{"compound": "Li₁₂K₂Te₇", "space_group": "P3̄, No. 147", "method": "r²SCAN", "mean Bader atomic volume of potassium [Å³]": 22.1, "mean Bader atomic volume of lithium [Å³]": 4.2, "mean Bader atomic volume of tellurium [Å³]": 58.5}
{"compound": "CaSc5S6", "space_group": "C2/m", "method": "r²SCAN", "mean Bader atomic volume of calcium [Å³]": 12.0, "mean Bader atomic volume of scandium [Å³]": 10.9, "mean Bader atomic volume of sulfur [Å³]": 25.6}
{"compound": "ThAg₂F₆", "space_group": "Immm, No. 71", "method": "r²SCAN", "mean Bader atomic volume of silver [Å³]": 19.6, "mean Bader atomic volume of thorium [Å³]": 17.2, "mean Bader atomic volume of fluorine [Å³]": 14.0}
{"compound": "Hf4Ni7Ge6", "space_group": "Im-3m", "method": "r²SCAN", "mean Bader atomic volume of hafnium [Å³]": 13.2, "mean Bader atomic volume of nickel [Å³]": 12.8, "mean Bader atomic volume of germanium [Å³]": 16.6}
{"compound": "MgSrSb₂", "space_group": "P4/nmm, No. 129", "method": "r2SCAN+rVV10", "mean Bader atomic volume of strontium [Å³]": 20.8, "mean Bader atomic volume of magnesium [Å³]": 7.2, "mean Bader atomic volume of antimony [Å³]": 45.3}
{"compound": "C₁₀H₆CuN₄NiS₄", "space_group": "P4₂/mmc, No. 131", "method": "r2SCAN+rVV10", "mean Bader atomic volume of copper [Å³]": 10.9, "mean Bader atomic volume of nickel [Å³]": 15.9, "mean Bader atomic volume of carbon [Å³]": 10.5, "mean Bader atomic volume of nitrogen [Å³]": 12.0, "mean Bader atomic volume of hydrogen [Å³]": 6.1, "mean Bader atomic volume of sulfur [Å³]": 27.0}
{"compound": "TaHf₃B₄", "space_group": "Pm, No. 6", "method": "r²SCAN", "mean Bader atomic volume of hafnium [Å³]": 13.1, "mean Bader atomic volume of tantalum [Å³]": 15.2, "mean Bader atomic volume of boron [Å³]": 11.2}
{"compound": "CoLa₂N₃", "space_group": "Immm, No. 71", "method": "r²SCAN", "mean Bader atomic volume of lanthanum [Å³]": 18.6, "mean Bader atomic volume of cobalt [Å³]": 11.5, "mean Bader atomic volume of nitrogen [Å³]": 13.3}
{"compound": "GaPtPdNi", "space_group": "F4̄3m, No. 216", "method": "r²SCAN", "mean Bader atomic volume of nickel [Å³]": 10.5, "mean Bader atomic volume of palladium [Å³]": 15.2, "mean Bader atomic volume of platinum [Å³]": 18.2, "mean Bader atomic volume of gallium [Å³]": 10.6}
{"compound": "Pt₂Ru₃Y₈", "space_group": "Cmmm, No. 65", "method": "r²SCAN", "mean Bader atomic volume of yttrium [Å³]": 17.7, "mean Bader atomic volume of ruthenium [Å³]": 32.3, "mean Bader atomic volume of platinum [Å³]": 39.7}
{"compound": "SrCoZnP", "space_group": "P4/nmm", "method": "r2SCAN+rVV10", "mean Bader atomic volume of strontium [Å³]": 19.9, "mean Bader atomic volume of cobalt [Å³]": 11.6, "mean Bader atomic volume of zinc [Å³]": 25.7, "mean Bader atomic volume of phosphorus [Å³]": 21.7}
{"compound": "MnKRb₂Cl₆", "space_group": "P2₁/c, No. 14", "method": "r2SCAN+U+rVV10", "mean Bader atomic volume of rubidium [Å³]": 28.3, "mean Bader atomic volume of potassium [Å³]": 20.0, "mean Bader atomic volume of manganese [Å³]": 9.5, "mean Bader atomic volume of chlorine [Å³]": 33.5}
{"compound": "WTi₂MgPb₄O₁₂", "space_group": "I4/mmm, No. 139", "method": "r²SCAN", "mean Bader atomic volume of lead [Å³]": 18.9, "mean Bader atomic volume of magnesium [Å³]": 4.4, "mean Bader atomic volume of titanium [Å³]": 6.8, "mean Bader atomic volume of tungsten [Å³]": 8.3, "mean Bader atomic volume of oxygen [Å³]": 12.3}
{"compound": "InPdIrSc", "space_group": "F4̄3m, No. 216", "method": "r²SCAN", "mean Bader atomic volume of scandium [Å³]": 9.9, "mean Bader atomic volume of iridium [Å³]": 23.5, "mean Bader atomic volume of palladium [Å³]": 18.9, "mean Bader atomic volume of indium [Å³]": 15.7}
{"compound": "NpMg₂Rb₃S₆", "space_group": "C2/m, No. 12", "method": "r2SCAN+rVV10", "mean Bader atomic volume of rubidium [Å³]": 26.2, "mean Bader atomic volume of magnesium [Å³]": 6.0, "mean Bader atomic volume of neptunium [Å³]": 18.1, "mean Bader atomic volume of sulfur [Å³]": 31.5}
{"compound": "NbTiP", "space_group": "Pnma, No. 62", "method": "r²SCAN", "mean Bader atomic volume of titanium [Å³]": 11.1, "mean Bader atomic volume of niobium [Å³]": 15.9, "mean Bader atomic volume of phosphorus [Å³]": 19.4}
{"compound": "CsPaWO6", "space_group": "Imma", "method": "r²SCAN", "mean Bader atomic volume of cesium [Å³]": 39.9, "mean Bader atomic volume of protactinium [Å³]": 15.8, "mean Bader atomic volume of tungsten [Å³]": 8.6, "mean Bader atomic volume of oxygen [Å³]": 16.0}
{"compound": "Ga₂ZnSe₂S₂", "space_group": "C2, No. 5", "method": "r²SCAN", "mean Bader atomic volume of zinc [Å³]": 14.0, "mean Bader atomic volume of gallium [Å³]": 13.5, "mean Bader atomic volume of selenium [Å³]": 30.6, "mean Bader atomic volume of sulfur [Å³]": 27.9}
{"compound": "Cu₂Pd₃Y₂", "space_group": "C2/m, No. 12", "method": "r²SCAN", "mean Bader atomic volume of yttrium [Å³]": 14.9, "mean Bader atomic volume of palladium [Å³]": 21.4, "mean Bader atomic volume of copper [Å³]": 15.6}
{"compound": "TaTl₃Se₄", "space_group": "I4̄3m, No. 217", "method": "r2SCAN+rVV10", "mean Bader atomic volume of thallium [Å³]": 30.4, "mean Bader atomic volume of tantalum [Å³]": 15.9, "mean Bader atomic volume of selenium [Å³]": 34.2}
{"compound": "Pd₇MnAs₂Te₂", "space_group": "I4/mmm, No. 139", "method": "r²SCAN", "mean Bader atomic volume of manganese [Å³]": 11.1, "mean Bader atomic volume of palladium [Å³]": 17.6, "mean Bader atomic volume of arsenic [Å³]": 19.5, "mean Bader atomic volume of tellurium [Å³]": 26.7}
{"compound": "AgCuBa₃", "space_group": "C2/m, No. 12", "method": "r2SCAN+rVV10", "mean Bader atomic volume of barium [Å³]": 43.1, "mean Bader atomic volume of copper [Å³]": 30.4, "mean Bader atomic volume of silver [Å³]": 43.9}
{"compound": "1T-TaSe₂", "space_group": "P3̄m1, No. 164", "method": "r2SCAN+rVV10", "mean Bader atomic volume of tantalum [Å³]": 13.5, "mean Bader atomic volume of selenium [Å³]": 26.4}
{"compound": "AgPd₁₄Mg", "space_group": "Amm2, No. 38", "method": "r²SCAN", "mean Bader atomic volume of magnesium [Å³]": 5.4, "mean Bader atomic volume of palladium [Å³]": 15.8, "mean Bader atomic volume of silver [Å³]": 16.0}
{"compound": "Zr₂Mg₄Sc", "space_group": "I4/mmm, No. 139", "method": "r²SCAN", "mean Bader atomic volume of scandium [Å³]": 18.4, "mean Bader atomic volume of magnesium [Å³]": 20.6, "mean Bader atomic volume of zirconium [Å³]": 29.1}
{"compound": "Ga₆Ni₄La", "space_group": "P6̄m2, No. 187", "method": "r²SCAN", "mean Bader atomic volume of lanthanum [Å³]": 20.9, "mean Bader atomic volume of nickel [Å³]": 14.1, "mean Bader atomic volume of gallium [Å³]": 14.7}
{"compound": "aluminogermanate sodalite Al₃Li₄Ge₃O₁₂Cl", "method": "r²SCAN", "mean Bader atomic volume of lithium [Å³]": 3.5, "mean Bader atomic volume of aluminum [Å³]": 3.5, "mean Bader atomic volume of germanium [Å³]": 7.8, "mean Bader atomic volume of oxygen [Å³]": 18.4, "mean Bader atomic volume of chlorine [Å³]": 44.9}
{"compound": "Rb4AcPa3O12", "space_group": "Im-3m", "method": "r²SCAN", "mean Bader atomic volume of rubidium [Å³]": 24.0, "mean Bader atomic volume of actinium [Å³]": 20.9, "mean Bader atomic volume of protactinium [Å³]": 15.6, "mean Bader atomic volume of oxygen [Å³]": 16.1}
{"compound": "Ba6AsSe2I3", "space_group": "C2/m", "method": "r2SCAN+rVV10", "mean Bader atomic volume of barium [Å³]": 30.3, "mean Bader atomic volume of arsenic [Å³]": 46.7, "mean Bader atomic volume of selenium [Å³]": 43.1, "mean Bader atomic volume of iodine [Å³]": 52.2}
{"compound": "La2Pd6Zn", "space_group": "P-3m1", "method": "r²SCAN", "mean Bader atomic volume of lanthanum [Å³]": 20.2, "mean Bader atomic volume of palladium [Å³]": 19.5, "mean Bader atomic volume of zinc [Å³]": 13.0}
{"compound": "HfNbMo14", "space_group": "Cmmm", "method": "r²SCAN", "mean Bader atomic volume of hafnium [Å³]": 13.2, "mean Bader atomic volume of niobium [Å³]": 14.7, "mean Bader atomic volume of molybdenum [Å³]": 16.3}
{"compound": "CaMgCu", "space_group": "Cmcm", "method": "r²SCAN", "mean Bader atomic volume of calcium [Å³]": 16.3, "mean Bader atomic volume of magnesium [Å³]": 12.8, "mean Bader atomic volume of copper [Å³]": 39.3}